Simulation summary

formula	symmetry	method	remark	result
orthorhombic BaLa2Se4	Pnma	r2SCAN+rVV10	-	distance to the next valence band 0.00 eV
tetragonal GaPaMoO6	P4_2nm	r2SCAN + spin-orbit coupling	-	r2SCAN gap with the coupling 0.45 eV
monoclinic Pd2Ag3Au4	C2/m	r²SCAN	-	reflectance (450 nm) 50 %; reflectance (550 nm) 55 %; reflectance (633 nm) 60 %; reflectance (650 nm) 61 %
monoclinic InICl2	C2/m	r2SCAN+rVV10	-	field gradient Vzz (In) 0.98 ×10²¹ V/m²; field gradient's asymmetry (In) 0.33; quadrupole coupling size (In) 18.3 MHz; highest NQR line (In) 3.02 MHz; field gradient Vzz (I) -47.5 ×10²¹ V/m²; field gradient's asymmetry (I) 0.34
Tl4VF7	C2/m	r2SCAN+U	-	bulk modulus 28 GPa
monoclinic Sr2PbMnO6	P2_1/c	r2SCAN+U	-	site moments (Mn) 2.68 μB
IrAsP	P21	r2SCAN shifted to the HSE06 gap	-	theoretical onset above band gap 0.72 eV; onset of direct absorption at 10 per μm 2.08 eV; direct absorption at 589 nm 10 per μm; efficiency of an ideal solar cell 0.5 μm thick by direct absorption 13.5 %
TaV2Mn3	P4/mmm	r²SCAN	-	permittivity at 633 nm (ε1) 5.5; permittivity at 633 nm (ε2) 26
antiperovskite Y3TlC	-	r²SCAN	-	permittivity at 633 nm (ε1) 6.9; permittivity at 633 nm (ε2) 17
orthorhombic TbZn3	Pnma	r²SCAN	-	resistivity times mean free path along worst axis 23.7 ×10⁻¹⁶ Ω m²
tetragonal Zr2NiCu3Si4	P-4m2	r²SCAN	-	elastic constant (C11) 259 GPa; elastic constant (C12) 96.1 GPa; elastic constant (C13) 124 GPa; elastic constant (C33) 266 GPa; elastic constant (C44) 98.2 GPa; elastic constant (C66) 96.5 GPa
AgRu(PO4)2	C2/m	r²SCAN	-	plasma frequency 0.82 eV; rms Fermi velocity 1.86 ×10⁵ m/s; resistivity times mean free path 150 ×10⁻¹⁶ Ω m²; lowest plasma frequency 0.14 eV; highest plasma frequency 1.39 eV; resistivity times mean free path along best axis 52.8 ×10⁻¹⁶ Ω m²
monoclinic HfTiRh2Bi2	Pm	r²SCAN	-	elastic constant (C11) 205 GPa; elastic constant (C12) 104 GPa; elastic constant (C13) 103 GPa; elastic constant (C22) 206 GPa; elastic constant (C23) 102 GPa; elastic constant (C33) 208 GPa
monoclinic Ba2Pt6InGe	C2/m	r²SCAN	-	shear modulus 32.9 GPa; Young's modulus 88.5 GPa; Poisson ratio 0.34; density 11.8 g/cm³; hydrostatic bulk modulus 93.1 GPa; universal anisotropy index 0.25
tetragonal Mg3Rh4Ge	I4/mmm	r²SCAN	-	states at the Fermi level per eV per atom of its element (Rh 4d) 0.39; states at the Fermi level per eV per atom of its element (Ge 4s) 0.044; states at the Fermi level per eV per atom of its element (Ge 4p) 0.22
Zr3GeO8	I-42m	r2SCAN + spin-orbit coupling	-	valence spin splitting 0.00 meV; conduction spin splitting 0.00 meV
monoclinic C6H6AgBF4N4	Pc	HSE06	-	theoretical band gap 4.59 eV
rhombohedral Ti3Sb2(PO4)6	R3	r²SCAN	-	electrons per atom (filled shells, P 3p) 1.0; band centre from the valence band top (filled shells, P 3p) -5.46 eV; electrons per atom (filled shells, O 2p) 5.0; band centre from the valence band top (filled shells, O 2p) -3.30 eV
rhombohedral Ti2PdCu2Zn2	R-3m	r²SCAN	-	nearest neighbours (Ti–Ti) 2.49 Å; nearest neighbours (Cu–Zn) 2.51 Å; nearest neighbours (Pd–Zn) 2.60 Å
Ti3VFe8	R3m	r²SCAN	-	states at the Fermi level 0.95 per eV per atom
tetragonal Sc6MgHf	P4/mmm	r²SCAN	-	magnetisation 0.087 T; spin polarisation at Fermi level 11 %
monoclinic C15H10F5NO	Cc	r2SCAN+rVV10	-	formation energy -0.39 eV per atom
monoclinic Cs3Fe2Cl8	C2/m	r2SCAN+U+rVV10	-	electrons per atom (filled shells, Cs 5p) 6.0; band centre from the Fermi level (filled shells, Cs 5p) -7.73 eV; electrons per atom (filled shells, Fe 3d) 6.0; band centre from the Fermi level (filled shells, Fe 3d) -5.60 eV; electrons per atom (filled shells, Cl 3p) 5.7; band centre from the Fermi level (filled shells, Cl 3p) -3.02 eV
hexagonal FrTmO2	P6_3/mmc	r²SCAN	4f levels left out	energy above hull 64 meV/atom; density 9.50 g/cm³; formation energy with spin-orbit coupling -2.836 eV/atom
tetragonal Y2Pt4ZnSi3	P-4m2	r²SCAN	-	colour CIELAB (L*) 73; colour CIELAB (a*) 5; colour CIELAB (b*) 9; colour CIELAB (C*) 10
hexagonal NbAl5	P6_322	r²SCAN	-	nearest neighbours (Al–Al) 2.79 Å; nearest neighbours (Nb–Al) 2.79 Å
orthorhombic Sc11Ru4Sn9	Cmmm	r²SCAN	-	states at Fermi level with spin-orbit coupling 0.43 per eV per atom
NaTl2CeBr6	P21/c	r2SCAN+U	-	mean Bader charge (Na) 0.88 e; mean Bader charge (Tl) 0.72 e; mean Bader charge (Ce) 1.99 e; mean Bader charge (Br) -0.72 e
Cs4TlI5	I4	r2SCAN+rVV10	-	nearest neighbours (Tl–I) 3.46 Å; nearest neighbours (Cs–I) 3.75 Å
rhombohedral La2ZnRuO6	R-3	r²SCAN	-	other spins edge below the valence band top 0.44 eV; other spins edge above the conduction band bottom 1.54 eV
orthorhombic Ti3CoAu	Cmcm	r²SCAN	-	states at the Fermi level per eV per atom of its element (Ti 3d) 0.84; states at the Fermi level per eV per atom of its element (Co 3d) 0.31; states at the Fermi level per eV per atom of its element (Au 5d) 0.12
trigonal SrMg2MnH8	P-3m1	HSE06	-	theoretical least direct gap 2.95 eV